Computed values

monoclinic SnPtS2Se2 [P2/m] | r²SCAN+rVV10 | calculated smallest direct gap 0.808 eV
cubic CoNi3H4 [Pm-3m] | PBEsol | density of states within about 0.4 eV of the Fermi level 0.795 states/eV per atom | spin polarisation near the Fermi level -29.43 % | largest spin moment on one atom 0.644 μB | energy of mixing from NiH and CoH in the Fm-3m structure 31.50 meV/atom
β-Nb2N | LDA | density of states within about 0.4 eV of the Fermi level 0.419 states/eV per atom
rhombohedral CaHfO2F2 [R3m] | LDA | lattice constant a 3.653 Å | lattice constant c 18.06 Å
hexagonal LaYH6O6 [P-6], neutral V_H center (site 2 of 2), supercell of 28 atoms | PBE | net spin moment of the cell 1 μB | largest spin moment on one atom 0.794 μB
elpasolite Cs2KScCl6 [Fm-3m], (110) surface, 15.7 Å film | PBE | ionization potential 6.5 eV
(11-20) trigonal Al2NP surface [P3m1], slab thickness = 5.2 Å | r2SCAN | ionization potential 5.6 eV
(001) orthorhombic NbPSe surface [Immm], slab thickness = 18.6 Å | r2SCAN | surface energy 1.1 J/m²
(11-20) rhombohedral MgCdTe2 surface [R3m], slab thickness = 9.3 Å | PBEsol | electron affinity 3.6 eV
(100) α-KHF2 surface, slab thickness = 5.6 Å | PET-MAD-S 1.6 (machine-learned potential) | surface energy 0.3 J/m²
rhombohedral Ca2Pt3O8 [R-3m] | WC | calculated band gap 0.9 eV
tetragonal TaZrCN [P4/mmm], S_N center, substituted fraction x = 1/8 | PBEsol | substitution energy 2.7 eV
monoclinic Sn2Mo2S7Se [Pm], neutral V_Sn center (next to 6 S), 24-atom simulation cell, with respect to the elemental phases | vdW-DF-cx (remark: doubtful: it includes the strain energy of another functional's geometry) | formation energy 1.8 eV
monoclinic In3Ga3TeSe5 [Pm] | PBE | formation energy -0.4 eV per atom
hexagonal TiNbCN [P-6m2] | r2SCAN | lattice constant a 3.617 Å | lattice constant c 12.95 Å
monoclinic NbWTe4 [Cm] | PBE+D3(BJ) | formation energy -0.2 eV per atom